rev-vdW-DF2 gives Bi2OTe2 (P4/nmm) an E_form of -0.51 eV atom⁻¹. r2SCAN+rVV10 predicts that In7Te (Fm-3m, no. 225) has an E_form of -0.02 eV atom⁻¹. r²SCAN gives Zr3Ge2 (P4/mbm) an E_form of -0.90 eV atom⁻¹. r²SCAN predicts that Ru3Ni3Ta2 (Pmmm, no. 47) has an E_form of -0.30 eV atom⁻¹.